cubic CuZnCr₄S₈ [F-43m], absolute temperature 300 K | DFT (r2SCAN) | phonon frequency at which cumulative κ_lat reaches 50% of the total: 51 cm^-1 | phonon frequency at which cumulative κ_lat reaches 90% of the total: 134 cm^-1